DFT results

[r²SCAN] cubic sodium antimonide in #225: magnetic moment = 0.00 μB/atom
[GGA-PBE] CsBaAs in #129: volume per atom = 46.7 Å³ per atom
[r²SCAN+rVV10] thallium iodide (TlI) in #148: E_form = -0.64 eV per atom [observed: TlI (Cmcm): formation enthalpy -123.8 kJ/mol (298 K)]
[r²SCAN+U] LiNi6CoO8 in #225: E_form = -1.34 eV per atom